First-principles data

Calculations on Al2 In1 P3 (I-4m2) (under uniaxial strain of +2% in the [001] direction) with GFN1-xTB (tight binding) yield a volume of 23.2 A^3/atom.
With DFT (r2SCAN), we obtain for TiOsIrAl (F-43m) a CBM effective mass of 0.44 m_0.
Calculations on Co7 Mn1 (Fm-3m) with PBEsol+DMFT yield a calculated VBM–CBM gap of 0.00 eV.
With HISS, we obtain for Ba1 Ca2 O1 P2 Sr1 (I4mm) (under uniaxial strain of +1% in the [001] direction) (remark: without LO-TO splitting) an ω<sub>max</sub>(Γ) of 401 cm^-1.
Calculations on Co1 Mg3 Ni2 Pt6 (C2/m) with DFT-LDA yield a mean density of states in a window of roughly ±0.4 eV centred on E<sub>F</sub> of 0.885 states/eV per atom, an electron spin polarization in an energy window around E<sub>F</sub> of -26.61 % and a maximum atom-resolved spin moment of 1.674 Bohr magnetons.
With rev-vdW-DF2, we obtain for Pd3 W1 (P6<sub>3</sub>/mmc) a calculated VBM–CBM gap of 0.00 eV.
With r2SCAN+D3(BJ)-ATM, we obtain for Hf2 Se4 Ta1 Te2 (P3m1) (under uniaxial strain of -0.5% in the [1-100] direction) a mean density of states in a window of roughly ±0.2 eV centred on E<sub>F</sub> of 0.347 states/eV per atom, an energy difference ΔE with respect to the unstrained lattice of 0.207 meV/atom and a σ (uniaxial, tension positive) of -0.499 GPa.
Calculations on As1 Pd5 Sn1 (P4/mmm) with DFT (PBEsol) yield a mean density of states in a window of roughly ±0.2 eV centred on E<sub>F</sub> of 0.480 states/eV per atom, an arithmetic mean of the Voigt and Reuss shear moduli of 46.93 GPa, an aggregate Young's modulus Y (VRH) of 129.1 GPa, a C11 of 223.2 GPa, a C12 of 154.1 GPa and a C13 of 144.9 GPa.
With DFT (r2SCAN), we obtain for Cd2 Mg2 Se1 Te3 (Pmm2) a softest optical mode frequency at q = 0 (negative if unstable) of 36.11 cm^-1, an average κ<sub>L</sub> at room temperature of 5.041 W/m·K and a κ<sub>l</sub>,avg (300 K, no isotope scattering) of 5.168 W/m·K.
Calculations on HgZnPb2Bi4 (I-4) (on the lattice of HgZnSn2Bi4) with DFT (r2SCAN) yield a mean density of states in a window of roughly ±0.2 eV centred on E<sub>F</sub> of 0.185 states/eV per atom.
Calculations on Ag2 H6 Li1 Rh1 (Fm-3m) with DFT (PBEsol) yield a one-third of the trace of the high-frequency dielectric tensor of 7.470, an isotropically averaged refractive index n(λ → ∞) of 2.733 and a Δn (n<sub>e</sub> − n<sub>o</sub>) of 0.000.
With DFT (r2SCAN), we obtain for chalcopyrite MgSnP<sub>2</sub> a bulk modulus K of 63 GPa.
With DFT (r2SCAN), we obtain for Ag1 Al1 Co2 (Fmmm) a unit cell dimension a of 5.391 Å, a unit cell dimension b of 5.383 Å, a theoretical density of 7.829 g/cc, an average nearest-neighbor distance ⟨d<sub>NN</sub>⟩ of 2.653 Å and an average distance between Ag and its 12 nearest neighbours of 2.667 Å.
With DFT (PBEsol), we obtain for Ag2 Pd1 Sn1 (Amm2) a volume of 17.8 A^3/atom.
With r2SCAN+rVV10, we obtain for As3 Cd1 Ge1 Sb1 Sn2 (Cm) a mean density of states in a window of roughly ±0.2 eV centred on E<sub>F</sub> of 0.212 states/eV per atom.
Calculations on HfAuAl (F-43m) with DFT (PBEsol) yield a volume of 20.0 A^3/atom.
Calculations on LiNaAlGaS4 (I-4) with DFT (PBEsol) yield a one-third of the trace of the high-frequency dielectric tensor of 4.538, an isotropically averaged refractive index n(λ → ∞) of 2.130 and a Δn (n<sub>e</sub> − n<sub>o</sub>) of 0.024.
With mBEEF, we obtain for Al1 C1 Ti1 W1 (P-3m1) a volume of 13.2 A^3/atom.
With hybrid DFT (HSE06), we obtain for Ba2MgSe2Cl2 (I4/mmm) a calculated VBM–CBM gap of 3.02 eV.
Calculations on Hf4 Ru1 V1 (P4/mmm) with DFT-LDA (remark: not the ground state) yield a net magnetization of 0.36 Bohr magnetons per atom.
With PET-MAD-S 1.6 (machine-learned potential), we obtain for CaMgZn2Al (I-4m2) an E<sub>form</sub> of -0.27 eV atom⁻¹.
With PET-MAD-S 1.6 (machine-learned potential), we obtain for P1 Ru1 Se1 (P2<sub>1</sub>/c) (at a pressure of 9 GPa) a softest optical mode frequency at q = 0 (negative if unstable) of 133.5 cm^-1.
With DFT-LDA, we obtain for Ge1 P2 Pb1 (I-42d) (remark: doubtful: it includes the strain energy of another functional's geometry) an E<sub>form</sub> of 0.14 eV atom⁻¹.
With DFT (r2SCAN), we obtain for TiV2MoO6 (R3) (+1.2% biaxial strain in the (11-20) plane) (remark: doubtful; without LO-TO splitting) an ω<sub>max</sub>(Γ) of 608 cm^-1.